| compound | symmetry | case | functional | result |
|---|---|---|---|---|
| CrMo2HfN4 | Pm | - | r²SCAN | average DOS within approximately ±0.4 eV of the Fermi level 0.296 states/eV per atom; spin polarisation in the vicinity of the Fermi level -2.02 %; largest on-site spin moment 2.377 μB |
| ordered Zr2Ga0.5Al0.5 | P4/mcc | Pb-for-Ga substitution, 1 in 4 | HSE | average DOS within approximately ±0.4 eV of the Fermi level 0.774 states/eV per atom |
| Cu3AsS4 | I-42m | Se substituting for As, 1 in 4 | r²SCAN | average DOS within approximately ±0.4 eV of the Fermi level 0.279 states/eV per atom |
| Ti2Nb3ZrGe4 | Amm2 | - | TPSS | average DOS within approximately ±0.4 eV of the Fermi level 0.450 states/eV per atom |